Relaxed structures from a DFT study of Mg on In's site next to S on P's site in InP (F-43m)

They can include metastable forms and reference structures, such as a clean host or a free molecule. Learned potentials proposed many of the starting structures, and made any amorphous part.

A periodic cell (In127MgP127S), relaxed in HSE06:
256
Lattice="-11.8044 11.8044 11.8044 11.8044 -11.8044 11.8044 11.8044 11.8044 -11.8044" pbc="T T T"
In 11.803 8.853 -8.852
In 8.86 11.805 -8.855
P 13.279 7.376 -7.377
P 10.325 10.327 -7.376
In 5.901 5.904 -5.898
In 11.803 5.901 -5.901
In 8.847 8.85 -5.899
In 11.803 11.803 -5.902
In 8.846 14.752 -5.904
P 7.378 4.425 -4.425
P 13.28 4.423 -4.424
P 10.329 7.376 -4.425
P 7.382 10.328 -4.42
P 13.279 10.327 -4.425
P 10.324 13.278 -4.43
P 7.373 16.227 -4.428
In 14.751 5.906 -2.955
In 5.901 8.849 -2.954
In 5.894 14.748 -2.954
In 11.806 2.948 -2.944
In 5.901 2.951 -2.95
In 8.854 5.9 -2.949
In 11.803 8.851 -2.95
In 8.852 11.803 -2.947
In 2.949 17.706 -2.947
P 1.477 1.476 -1.477
P 7.376 1.476 -1.475
P 19.183 1.489 -1.477
P 4.424 4.428 -1.478
P 10.329 4.422 -1.471
P 16.244 4.428 -1.477
P 7.378 7.375 -1.475
P 13.28 7.374 -1.472
P 4.426 10.328 -1.478
P 10.331 10.328 -1.473
P 7.376 13.28 -1.475
P 4.426 16.23 -1.475
P 1.474 19.184 -1.473
In 5.904 -0.003 0.001
In 8.855 2.944 0.007
In 2.954 2.951 0
In 14.709 2.998 -0.047
In 0.005 5.905 -0.002
In 5.901 5.9 0
In 11.806 5.895 0.003
In 8.855 8.85 0
In 2.951 8.854 -0.003
In 5.901 11.802 -0.003
In 2.948 14.754 -0.003
In 5.902 17.705 0
S 16.257 1.502 1.449
P 1.476 -1.477 1.477
P 7.379 -1.476 1.476
P 19.169 -1.478 1.497
P 13.314 -1.441 1.491
P -1.47 1.474 1.476
P 4.427 1.475 1.476
P 10.332 1.474 1.477
P 1.477 4.427 1.475
P 7.376 4.426 1.475
P 13.276 4.414 1.498
P 4.425 7.378 1.474
P 10.331 7.373 1.477
P 1.474 10.327 1.474
P 7.378 10.327 1.474
P -1.476 13.279 1.474
P 4.426 13.279 1.474
P 1.473 16.232 1.474
In 11.832 -2.923 2.926
Mg 14.78 0.025 2.927
In 14.756 5.909 2.95
In 5.9 8.853 2.949
In 2.95 11.804 2.948
In 8.853 11.803 2.949
In -0.001 14.754 2.949
In 5.902 14.756 2.948
In 2.95 17.707 2.949
In 5.905 -2.951 2.95
In 17.678 -2.951 2.991
In 2.953 -0.001 2.952
In 8.86 -0.003 2.953
In 11.804 2.923 2.991
In 0.005 2.953 2.953
In 5.904 2.95 2.954
In 17.753 2.998 2.996
In -2.948 5.906 2.954
In 2.953 5.903 2.952
In 8.848 5.902 2.952
In 0 8.853 2.951
In 11.803 8.852 2.952
In -2.951 11.806 2.952
In -2.952 17.702 2.952
P 7.381 -4.424 4.427
P 13.282 -4.414 4.423
P 4.427 -1.477 4.428
P 10.341 -1.472 4.423
P 16.215 -1.441 4.392
P 1.476 1.473 4.427
P 7.379 1.475 4.427
P 13.314 1.46 4.392
P 19.169 1.453 4.43
P -1.479 4.423 4.426
P 4.427 4.428 4.428
P 10.321 4.431 4.427
P 16.208 4.414 4.43
P 1.474 7.376 4.427
P 7.374 7.38 4.427
P 13.277 7.375 4.429
P -1.478 10.327 4.427
P 4.424 10.328 4.426
P 10.327 10.328 4.428
P -4.426 13.281 4.428
P 1.474 13.278 4.425
P 7.378 13.28 4.425
P -1.474 16.228 4.427
P 4.427 16.232 4.425
P -4.423 19.175 4.427
In 5.904 -5.899 5.897
In 11.812 -5.891 5.894
In 2.95 -2.951 5.902
In 8.864 -2.943 5.894
In 14.78 -2.923 5.874
In 5.905 0 5.902
In 11.832 0.025 5.874
In 17.678 -0.04 5.902
In 2.952 2.95 5.902
In 14.715 2.923 5.902
In 8.855 2.95 5.906
In -0.002 5.901 5.903
In 5.902 5.904 5.906
In 11.8 5.897 5.906
In 17.702 5.895 5.9
In -2.953 8.852 5.903
In 2.949 8.853 5.903
In 8.851 8.852 5.904
In 14.753 8.852 5.902
In -5.904 11.806 5.902
In -0.001 11.803 5.903
In 5.903 11.802 5.896
In -2.95 14.755 5.905
In 2.948 14.757 5.896
P 7.38 -7.375 7.375
P 13.279 -7.374 7.375
P 4.428 -4.428 7.379
P 10.331 -4.424 7.375
P 16.227 -4.421 7.372
P 7.381 -1.476 7.375
P 13.282 -1.472 7.365
P 4.427 1.475 7.378
P 10.334 1.472 7.372
P 16.229 1.474 7.374
P 1.474 4.424 7.375
P 7.376 4.428 7.38
P 13.279 4.431 7.384
P -1.478 7.376 7.377
P 4.424 7.381 7.382
P 10.326 7.379 7.379
P 16.229 7.373 7.375
P -4.43 10.328 7.375
P 1.473 10.327 7.38
P 7.373 10.329 7.381
P 13.278 10.328 7.379
P -7.379 13.281 7.377
P -1.473 13.278 7.382
P 4.425 13.279 7.371
In 11.809 -8.851 8.85
In 8.857 -5.898 8.848
In 14.757 -5.897 8.848
In 5.904 -2.946 8.85
In 11.812 -2.943 8.841
In 8.858 0.002 8.848
In 14.752 -0.002 8.846
In 2.952 11.805 8.846
In 8.856 11.801 8.849
In 5.901 14.755 8.835
In 2.95 0.002 8.852
In -0.004 2.951 8.851
In 5.902 2.951 8.855
In 11.8 2.95 8.851
In -2.954 5.9 8.852
In 2.949 5.898 8.854
In 8.85 5.903 8.856
In -5.903 8.85 8.851
In -0.004 8.85 8.859
In 5.898 8.855 8.86
In 11.802 8.852 8.854
In -8.852 11.803 8.852
In -2.956 11.803 8.854
P 10.331 -7.375 10.326
P 7.38 -4.424 10.326
P 13.279 -4.424 10.325
P 4.426 -1.474 10.328
P 10.331 -1.476 10.325
P 1.473 1.476 10.327
P 7.379 1.474 10.327
P 13.279 1.475 10.326
P -1.478 4.425 10.328
P 4.426 4.426 10.33
P 10.326 4.428 10.33
P -4.428 7.375 10.328
P 1.475 7.371 10.324
P 7.373 7.379 10.333
P -7.378 10.327 10.327
P -1.483 10.328 10.324
P 4.404 10.326 10.341
P 10.325 10.329 10.333
P 1.472 13.258 10.341
In 8.87 -8.854 11.805
In 5.901 -5.885 11.805
In 2.948 -2.946 11.802
In 8.856 -2.946 11.802
In -0.001 0.001 11.805
In 5.902 0.003 11.804
In 11.804 0 11.801
In -2.954 2.951 11.804
In 2.948 2.953 11.805
In 8.851 2.951 11.804
In -0.005 5.904 11.805
In 5.894 5.905 11.811
In 11.8 5.904 11.804
In -2.949 8.849 11.805
In -8.852 8.853 11.805
In 2.911 8.854 11.832
In 8.846 8.855 11.808
In -11.799 11.802 11.802
In -0.001 11.764 11.832
In 5.947 11.76 11.758
P 7.379 -7.376 13.266
P 4.425 -4.42 13.281
P 10.327 -4.428 13.278
P 1.474 -1.475 13.282
P 7.378 -1.474 13.279
P -1.476 1.477 13.28
P 4.425 1.477 13.28
P -4.425 4.428 13.281
P 1.474 4.429 13.28
P 7.376 4.426 13.279
P -7.377 7.378 13.28
P -1.47 7.384 13.284
P 4.425 7.382 13.281
P 10.323 7.381 13.282
In 5.903 -2.945 14.757
In 2.95 0.003 14.756
In 0 2.954 14.755
In 5.901 2.953 14.758
In -2.946 5.908 14.753
In 2.948 5.909 14.758
P 7.373 -4.43 16.23
P 4.424 -1.475 16.232
P 1.474 1.477 16.232
P -1.473 4.431 16.231
P 4.426 4.429 16.231
In -0.001 0 17.706
In -2.949 2.953 17.701
In 2.951 2.954 17.706
P -1.477 1.477 19.183

A periodic cell (In127MgP127S), relaxed in DD-r2SCAN (10.3% exact exchange):
256
Lattice="-11.784 11.784 11.784 11.784 -11.784 11.784 11.784 11.784 -11.784" pbc="T T T"
In 11.783 8.838 -8.836
In 8.844 11.785 -8.839
P 13.256 7.364 -7.363
P 10.308 10.309 -7.363
In 5.891 5.894 -5.888
In 11.783 5.89 -5.89
In 8.832 8.834 -5.888
In 11.783 11.783 -5.891
In 8.83 14.726 -5.894
P 7.365 4.418 -4.417
P 13.257 4.415 -4.415
P 10.312 7.363 -4.417
P 7.369 10.311 -4.412
P 13.256 10.31 -4.417
P 10.306 13.255 -4.422
P 7.36 16.199 -4.42
In 5.891 2.946 -2.944
In 11.786 2.942 -2.938
In 8.839 5.89 -2.943
In 14.726 5.896 -2.949
In 5.891 8.834 -2.948
In 11.783 8.836 -2.944
In 8.837 11.782 -2.941
In 5.884 14.723 -2.948
In 2.944 17.676 -2.941
P 1.474 1.474 -1.474
P 7.364 1.473 -1.472
P 19.15 1.487 -1.474
P 4.417 4.421 -1.475
P 10.312 4.415 -1.468
P 16.216 4.42 -1.474
P 7.365 7.363 -1.472
P 13.257 7.362 -1.469
P 4.418 10.31 -1.475
P 10.313 10.31 -1.47
P 7.364 13.257 -1.472
P 4.419 16.202 -1.472
P 1.472 19.152 -1.47
In 5.894 -0.003 0.001
In 2.949 2.946 0
In 8.84 2.939 0.007
In 14.684 2.993 -0.047
In 0.005 5.895 -0.002
In 5.891 5.89 0
In 11.786 5.885 0.004
In 2.946 8.838 -0.003
In 8.839 8.834 0
In 5.89 11.781 -0.002
In 2.943 14.729 -0.002
S 16.229 1.5 1.446
P 1.473 -1.474 1.475
P 7.367 -1.474 1.473
P 19.136 -1.476 1.496
P 13.292 -1.437 1.489
P -1.467 1.472 1.474
P 4.42 1.473 1.474
P 10.314 1.472 1.474
P 1.474 4.42 1.473
P 7.364 4.418 1.473
P 13.253 4.406 1.496
P 4.418 7.365 1.472
P 10.314 7.36 1.475
P 1.471 10.31 1.472
P 7.366 10.309 1.472
P -1.474 13.256 1.472
P 4.418 13.257 1.472
P 1.471 16.204 1.472
In 5.895 -2.946 2.946
In 11.813 -2.917 2.921
In 2.948 -0.001 2.947
In 8.845 -0.002 2.949
Mg 14.758 0.029 2.917
In 0.005 2.948 2.948
In 5.894 2.945 2.949
In -2.943 5.896 2.95
In 2.948 5.893 2.947
In 8.833 5.892 2.948
In 14.731 5.899 2.945
In -0.001 8.838 2.946
In 5.89 8.838 2.944
In 11.783 8.837 2.948
In -2.946 11.786 2.947
In 2.945 11.783 2.943
In 8.838 11.783 2.944
In -0.001 14.729 2.944
In 5.892 14.73 2.943
In -2.947 17.672 2.948
In 2.945 17.677 2.944
In 17.647 -2.946 2.987
In 11.783 2.918 2.987
In 17.723 2.993 2.992
P 7.369 -4.416 4.42
P 13.26 -4.406 4.416
P 4.42 -1.474 4.421
P 10.324 -1.47 4.416
P 16.187 -1.437 4.383
P 1.473 1.471 4.42
P 7.367 1.473 4.42
P 13.292 1.457 4.383
P 19.136 1.451 4.422
P -1.477 4.415 4.419
P 4.419 4.42 4.421
P 10.303 4.424 4.42
P 16.18 4.406 4.422
P 1.471 7.364 4.42
P 7.362 7.368 4.42
P 13.254 7.362 4.421
P -1.475 10.31 4.42
P 4.416 10.31 4.418
P 10.309 10.311 4.421
P -4.418 13.258 4.421
P 1.472 13.255 4.418
P 7.365 13.258 4.418
P -1.471 16.2 4.42
P 4.419 16.204 4.418
P -4.415 19.142 4.42
In 5.894 -5.889 5.887
In 11.792 -5.88 5.884
In 2.945 -2.946 5.892
In 8.849 -2.938 5.884
In 14.755 -2.917 5.863
In 5.895 0.001 5.892
In 11.813 0.026 5.863
In 17.647 -0.04 5.892
In 2.947 2.945 5.892
In 8.84 2.945 5.896
In 14.689 2.918 5.892
In -0.002 5.89 5.893
In 5.892 5.894 5.896
In 11.78 5.887 5.896
In 17.672 5.885 5.89
In -2.948 8.836 5.893
In 2.944 8.838 5.893
In 8.836 8.837 5.894
In 14.728 8.837 5.893
In -5.894 11.786 5.892
In -0.001 11.783 5.893
In 5.893 11.782 5.886
In -2.945 14.73 5.896
In 2.943 14.732 5.886
P 7.367 -7.362 7.363
P 13.256 -7.361 7.362
P 4.421 -4.42 7.367
P 10.313 -4.416 7.363
P 16.198 -4.413 7.359
P 7.369 -1.473 7.362
P 13.26 -1.47 7.352
P 4.42 1.472 7.365
P 10.317 1.469 7.359
P 16.201 1.472 7.361
P 1.472 4.416 7.363
P 7.363 4.42 7.367
P 13.256 4.424 7.372
P -1.476 7.363 7.364
P 4.417 7.368 7.37
P 10.308 7.366 7.367
P 16.201 7.36 7.362
P -4.422 10.31 7.363
P 1.47 10.309 7.368
P 7.36 10.312 7.369
P 13.255 10.311 7.367
P -7.366 13.258 7.365
P -1.47 13.255 7.37
P 4.417 13.256 7.359
In 11.789 -8.836 8.835
In 8.842 -5.887 8.834
In 14.732 -5.886 8.833
In 5.894 -2.941 8.835
In 11.792 -2.938 8.826
In 2.945 0.002 8.838
In 8.843 0.002 8.833
In 14.727 -0.002 8.831
In -0.004 2.946 8.836
In 5.892 2.946 8.84
In 11.779 2.945 8.836
In -2.949 5.889 8.837
In 2.944 5.888 8.839
In 8.835 5.893 8.841
In -5.892 8.834 8.836
In -0.004 8.834 8.844
In 5.888 8.84 8.846
In 11.782 8.837 8.84
In -8.836 11.783 8.838
In -2.951 11.783 8.839
In 2.946 11.785 8.831
In 8.841 11.781 8.835
In 5.891 14.73 8.82
P 10.313 -7.362 10.309
P 7.367 -4.416 10.309
P 13.256 -4.416 10.307
P 4.419 -1.471 10.31
P 10.313 -1.473 10.307
P 1.471 1.474 10.31
P 7.367 1.471 10.309
P 13.256 1.473 10.309
P -1.476 4.418 10.31
P 4.419 4.418 10.312
P 10.308 4.42 10.312
P -4.421 7.363 10.31
P 1.472 7.358 10.306
P 7.36 7.366 10.316
P -7.365 10.309 10.31
P -1.481 10.311 10.306
P 4.396 10.308 10.324
P 10.307 10.312 10.316
P 1.47 13.235 10.324
In 5.939 11.738 11.737
In 8.855 -8.838 11.785
In 5.891 -5.874 11.785
In 2.943 -2.94 11.782
In 8.841 -2.941 11.782
In -0.001 0.002 11.785
In 5.892 0.003 11.784
In 11.784 0.001 11.781
In -2.948 2.946 11.784
In 2.943 2.948 11.785
In 8.836 2.946 11.784
In -5.892 5.89 11.784
In -0.005 5.894 11.785
In 5.884 5.894 11.791
In 11.78 5.894 11.784
In -8.837 8.838 11.785
In -2.944 8.834 11.785
In 2.905 8.838 11.812
In 8.83 8.84 11.788
In -0.001 11.744 11.812
In -11.779 11.782 11.782
P 7.366 -7.364 13.243
P 4.417 -4.412 13.258
P 10.309 -4.42 13.255
P 1.472 -1.472 13.259
P 7.365 -1.471 13.257
P -1.474 1.474 13.258
P 4.418 1.474 13.258
P -4.418 4.421 13.259
P 1.472 4.421 13.258
P 7.364 4.418 13.257
P -7.364 7.365 13.258
P -1.467 7.371 13.261
P 4.417 7.369 13.258
P 10.306 7.368 13.259
In 5.893 -2.94 14.732
In 2.945 0.003 14.731
In 0 2.949 14.73
In 5.891 2.948 14.733
In -2.941 5.898 14.728
In 2.943 5.899 14.733
P 7.36 -4.422 16.203
P 4.416 -1.472 16.204
P 1.471 1.474 16.205
P -1.471 4.423 16.204
P 4.418 4.421 16.204
In -0.001 0 17.676
In -2.943 2.948 17.671
In 2.946 2.949 17.676
P -1.475 1.475 19.151

A periodic cell (In127MgP127S), relaxed in r2SCAN:
256
Lattice="-11.8135 11.8135 11.8135 11.8135 -11.8135 11.8135 11.8135 11.8135 -11.8135" pbc="T T T"
In 11.812 8.86 -8.858
In 8.867 11.815 -8.861
P 13.289 7.382 -7.382
P 10.333 10.335 -7.381
In 5.905 5.909 -5.902
In 11.812 5.905 -5.905
In 8.854 8.856 -5.903
In 11.812 11.812 -5.906
In 8.852 14.763 -5.909
P 7.384 4.429 -4.428
P 13.29 4.426 -4.427
P 10.337 7.381 -4.428
P 7.388 10.336 -4.423
P 13.289 10.335 -4.428
P 10.331 13.288 -4.433
P 7.378 16.239 -4.431
In 5.906 2.954 -2.951
In 8.861 5.904 -2.951
In 14.763 5.91 -2.957
In 5.905 8.856 -2.955
In 11.812 8.858 -2.952
In 5.899 14.76 -2.956
In 11.815 2.95 -2.946
In 8.859 11.812 -2.949
In 2.951 17.72 -2.949
P 1.478 1.477 -1.477
P 7.382 1.477 -1.475
P 19.198 1.491 -1.478
P 4.428 4.432 -1.479
P 10.338 4.426 -1.472
P 16.257 4.431 -1.478
P 7.384 7.381 -1.475
P 13.29 7.38 -1.472
P 4.429 10.336 -1.479
P 10.339 10.336 -1.474
P 7.382 13.291 -1.476
P 4.43 16.243 -1.476
P 1.475 19.2 -1.474
In 5.909 -0.003 0.001
In 8.862 2.946 0.008
In 2.956 2.954 0
In 14.72 3.001 -0.047
In 0.005 5.91 -0.002
In 5.906 5.905 0
In 11.815 5.899 0.004
In 2.953 8.86 -0.003
In 8.862 8.856 0
In 5.905 11.811 -0.002
In 2.95 14.766 -0.002
P 1.477 -1.478 1.479
P 7.385 -1.477 1.477
P 19.184 -1.48 1.5
P 13.327 -1.439 1.495
P -1.47 1.475 1.478
P 4.431 1.476 1.477
P 10.341 1.475 1.478
S 16.268 1.501 1.452
P 1.478 4.431 1.476
P 7.382 4.429 1.477
P 13.286 4.417 1.5
P 4.429 7.383 1.476
P 10.339 7.379 1.479
P 1.475 10.335 1.475
P 7.384 10.335 1.476
P -1.477 13.29 1.476
P 4.429 13.29 1.475
P 1.474 16.245 1.476
In 11.843 -2.924 2.928
Mg 14.796 0.03 2.924
In 5.909 -2.953 2.953
In 17.691 -2.953 2.995
In 2.956 -0.001 2.954
In 8.867 -0.002 2.956
In 11.813 2.925 2.995
In 0.006 2.955 2.956
In 5.909 2.952 2.956
In 17.767 3.001 3
In -2.95 5.91 2.957
In 2.955 5.908 2.954
In 8.855 5.906 2.955
In 14.768 5.914 2.952
In -0.001 8.86 2.954
In 5.905 8.86 2.952
In 11.813 8.859 2.955
In -2.953 11.816 2.954
In 2.952 11.813 2.951
In 8.86 11.813 2.951
In -0.001 14.766 2.952
In 5.907 14.767 2.95
In -2.954 17.716 2.955
In 2.952 17.721 2.951
P 7.387 -4.427 4.431
P 13.293 -4.416 4.427
P 4.431 -1.478 4.432
P 10.35 -1.473 4.427
P 16.225 -1.439 4.393
P 1.477 1.475 4.431
P 7.385 1.476 4.431
P 13.327 1.459 4.393
P 19.184 1.454 4.434
P -1.48 4.426 4.43
P 4.43 4.431 4.432
P 10.329 4.435 4.431
P 16.22 4.417 4.434
P 1.475 7.382 4.431
P 7.38 7.386 4.431
P 13.287 7.381 4.433
P -1.479 10.335 4.431
P 4.427 10.336 4.429
P 10.335 10.336 4.432
P -4.429 13.291 4.432
P 1.475 13.288 4.429
P 7.384 13.291 4.429
P -1.475 16.241 4.431
P 4.43 16.245 4.429
P -4.426 19.19 4.431
In 5.908 -5.904 5.902
In 11.821 -5.895 5.899
In 2.953 -2.953 5.907
In 8.872 -2.945 5.899
In 14.792 -2.924 5.877
In 5.909 0.001 5.907
In 11.843 0.026 5.877
In 17.691 -0.041 5.907
In 14.725 2.925 5.907
In 2.955 2.952 5.907
In 8.862 2.953 5.911
In -0.002 5.905 5.908
In 5.906 5.909 5.911
In 11.809 5.901 5.911
In 17.716 5.899 5.905
In -2.955 8.858 5.908
In 2.951 8.86 5.908
In 8.858 8.859 5.909
In 14.765 8.859 5.907
In -5.908 11.815 5.907
In -0.001 11.812 5.908
In 5.908 11.811 5.901
In -2.952 14.767 5.911
In 2.951 14.769 5.901
P 7.386 -7.381 7.381
P 13.289 -7.379 7.381
P 4.432 -4.431 7.385
P 10.339 -4.427 7.381
P 16.239 -4.423 7.377
P 7.387 -1.477 7.381
P 13.293 -1.473 7.37
P 4.431 1.476 7.384
P 10.343 1.473 7.377
P 16.242 1.475 7.379
P 1.475 4.427 7.381
P 7.382 4.431 7.386
P 13.289 4.435 7.391
P -1.479 7.381 7.383
P 4.428 7.387 7.389
P 10.334 7.385 7.386
P 16.241 7.379 7.381
P -4.433 10.336 7.381
P 1.474 10.335 7.387
P 7.379 10.337 7.387
P 13.288 10.336 7.385
P -7.385 13.292 7.384
P -1.474 13.288 7.389
P 4.428 13.289 7.377
In 11.821 -2.945 8.848
In 5.906 14.766 8.842
In 11.818 -8.858 8.857
In 8.864 -5.902 8.856
In 14.769 -5.901 8.854
In 5.908 -2.948 8.857
In 2.952 0.002 8.86
In 8.865 0.002 8.854
In 14.764 -0.002 8.853
In -0.004 2.954 8.858
In 5.906 2.953 8.862
In 11.809 2.952 8.858
In -2.956 5.904 8.859
In 2.951 5.903 8.861
In 8.857 5.908 8.863
In -5.907 8.856 8.858
In -0.004 8.856 8.866
In 5.902 8.862 8.868
In 11.811 8.859 8.862
In -8.858 11.813 8.86
In -2.958 11.812 8.861
In 2.954 11.815 8.853
In 8.863 11.81 8.857
P 10.339 -7.381 10.334
P 7.386 -4.427 10.334
P 13.289 -4.427 10.333
P 4.43 -1.475 10.336
P 10.339 -1.477 10.333
P 1.474 1.478 10.336
P 7.385 1.475 10.335
P 13.289 1.476 10.335
P -1.48 4.429 10.336
P 4.43 4.429 10.338
P 10.334 4.431 10.338
P -4.432 7.381 10.336
P 1.476 7.377 10.332
P 7.378 7.385 10.341
P -7.383 10.335 10.336
P -1.484 10.336 10.332
P 4.406 10.333 10.35
P 10.333 10.337 10.341
P 1.473 13.267 10.35
In 8.878 -8.861 11.814
In 5.906 -5.889 11.814
In 2.951 -2.947 11.812
In 8.863 -2.948 11.812
In -0.001 0.002 11.815
In 5.907 0.003 11.813
In 11.813 0.001 11.811
In -2.956 2.954 11.814
In 2.95 2.956 11.815
In 8.858 2.953 11.814
In -5.907 5.905 11.814
In -0.005 5.909 11.815
In 5.899 5.909 11.821
In 11.809 5.909 11.813
In -8.859 8.86 11.815
In -2.952 8.856 11.815
In 2.912 8.86 11.842
In 8.852 8.862 11.818
In -11.808 11.811 11.812
In 0 11.772 11.842
In 5.953 11.767 11.766
P 7.384 -7.382 13.276
P 4.428 -4.423 13.292
P 10.335 -4.431 13.288
P 1.475 -1.476 13.293
P 7.384 -1.475 13.29
P -1.477 1.478 13.291
P 4.429 1.478 13.291
P -4.428 4.432 13.292
P 1.476 4.433 13.291
P 7.382 4.429 13.29
P -7.383 7.383 13.291
P -1.471 7.39 13.295
P 4.428 7.388 13.292
P 10.331 7.387 13.292
In 5.908 -2.947 14.769
In 2.952 0.003 14.768
In 0 2.957 14.767
In 5.905 2.956 14.77
In -2.948 5.913 14.765
In 2.95 5.914 14.77
P 7.379 -4.433 16.243
P 4.427 -1.476 16.245
P 1.475 1.478 16.245
P -1.474 4.434 16.244
P 4.429 4.433 16.244
In -0.001 0 17.721
In -2.951 2.956 17.715
In 2.953 2.957 17.72
P -1.479 1.479 19.199
